Calculations on γ-Na2BeF4 with the Bethe-Salpeter equation for an X-ray absorption spectrum (on r²SCAN's bands) yield a Bethe–Salpeter Be 1s photoabsorption cross section at the lowest-energy peak of 9.60 Mb. With the Bethe-Salpeter equation for an X-ray absorption spectrum (on r²SCAN's bands), we obtain for Be1 In2 S4 (I-42m) a Bethe–Salpeter Be 1s photoabsorption cross section at the lowest-energy peak of 8.00 Mb. With the Bethe-Salpeter equation for an X-ray absorption spectrum (on r²SCAN's bands), we obtain for Be1 Hg1 S2 (I-42d) a Bethe–Salpeter Be 1s photoabsorption cross section at the lowest-energy peak of 8.60 Mb. With the Bethe-Salpeter equation for an X-ray absorption spectrum (on r²SCAN's bands), we obtain for Be2 Ge2 P3 Sb1 (C2) a Bethe–Salpeter Be 1s photoabsorption cross section at the lowest-energy peak of 4.70 Mb. With the Bethe-Salpeter equation for an X-ray absorption spectrum (on r²SCAN's bands), we obtain for BeAl2O4 (Pnma) a Bethe–Salpeter Be 1s photoabsorption cross section at the lowest-energy peak of 12.6 Mb.